First-principles data

We ran transition-state theory on rev-vdW-DF2//r2SCAN+rVV10 on the reaction O-H* + Mo(NMe2)4 → O-Mo(NMe2)3* + HNMe2 (Mo(NMe2)4 = tetrakis(dimethylamido)molybdenum) at a full inhibitor layer of acetic acid (bound by AcOH + OH* → C2H3O2* + H2O; 3.4 per nm²), less one molecule per cell, on amorphous SiO2 with 4.1 OH per nm² (1.45 nm² cell, gas at 10 Pa) (remark: not checked against measurements; one patch of a glass that a learned potential made; the slab has a lower form; with estimated vibrations) and found that its Arrhenius desorption energy E_des of the gaseous product, T = 250 °C is 0.74 eV and its 250 °C desorption rate constant of the gaseous product, as log10(k/s⁻¹) is 11.8.